Calculated properties

With r²SCAN+rVV10, we obtain for 3R-tantalum disulfide a density of electronic states g(E) within roughly 0.2 eV on either side of the Fermi level of 0.744 states/eV per atom and a mean Fermi velocity ⟨vF⟩ of 2.707 10⁵ m/s.

Calculations on SnTe3 [Cmcm] with BEEF-vdW yield a density of electronic states g(E) within roughly 0.2 eV on either side of the Fermi level of 0.618 states/eV per atom and a ΔE (vs. P4/nmm phase) of 20.58 meV atom⁻¹.

With WC, we obtain for W2Nb2CN [P3m1] a density of electronic states g(E) within roughly 0.2 eV on either side of the Fermi level of 0.478 states/eV per atom.

With AM05, we obtain for ZrTi5C4 [P3m1, trigonal] a density of electronic states g(E) within roughly 0.2 eV on either side of the Fermi level of 0.315 states/eV per atom.